Computed values

InGa3P2Sb2 (P-4m2) by GGA-PBEsol (remark: without LO-TO splitting) → highest Γ-point phonon frequency 319 cm-1
Na2CdSnS4 (I-4) by GGA-PBEsol → formation enthalpy -0.8 eV per atom